First-principles data

We ran r²SCAN molecular dynamics on a PKA on the P sublattice of indium monophosphide (F-43m, No. 216) (bonded to 4 In, 144-atom cell at 0 K, kicked about 3° off [-1-1-1], 3° from pointing at a bonded neighbour, on a line that passes 0.1 Å from the In atom 2.5 Å ahead) (remark: may be off, as a trajectory didn't conserve energy well) and found that its greatest kinetic energy of any other atom (after a recoil of 17.2 eV) is 8.6 eV.
We ran r²SCAN molecular dynamics on a PKA on the F sublattice of aluminium trifluoride (α-AlF3 structure, bonded to 2 Al, 176-atom cell at 0 K, kicked along [0.76 0.24 -1 0.91], 28° from pointing at a bonded neighbour, on a line that passes 0.7 Å from the F atom 5.0 Å ahead) and found that its greatest kinetic energy of any other atom (after a recoil of 35.7 eV) is 9.1 eV, its greatest kinetic energy of any other atom (after a recoil of 42.8 eV) is 11.9 eV, its greatest kinetic energy of any other atom (after a recoil of 46.9 eV) is 13.3 eV and its greatest kinetic energy of any other atom (after a recoil of 51.4 eV) is 15.0 eV.
When a recoiling N atom in BN (F-43m) (bonded to 4 B, 184-atom cell at 0 K, kicked along [0.32 -0.48 1], 26° from pointing at a bonded neighbour, on a line that passes 0.6 Å from the N atom 4.4 Å ahead) is calculated with r²SCAN molecular dynamics, the greatest kinetic energy of any other atom (after a recoil of 11.9 eV) is 2.9 eV, the greatest kinetic energy of any other atom (after a recoil of 17.2 eV) is 4.5 eV, the greatest kinetic energy of any other atom (after a recoil of 24.8 eV) is 6.6 eV, the greatest kinetic energy of any other atom (after a recoil of 29.7 eV) is 7.9 eV, the greatest kinetic energy of any other atom (after a recoil of 35.7 eV) is 9.5 eV and the greatest kinetic energy of any other atom (after a recoil of 42.8 eV) is 11.0 eV.